Calculated properties

compound	case	method	remark	result
diamond cubic Si	complex formed by substitutional germanium and substitutional sulfur, +1 charge state, S = 1/2, near-C3v symmetry	DFT-HSE06	-	total spin population on the Ge atoms 0.36 electrons; total spin population on the S atoms 0.06 electrons; total spin population on the Si atoms 0.58 electrons
zincblende SiGe	nickel substitutional on silicon, ordered alloy phase, net charge -1, electron spin 1/2, defect symmetry ≈ Cs	PBEsol on HSE06 geometries	not the lowest state that a search found; not HSE06's ground state	total spin population on the Ge atoms 0.36 electrons; total spin population on the Ni atoms 0.35 electrons; total spin population on the Si atoms 0.28 electrons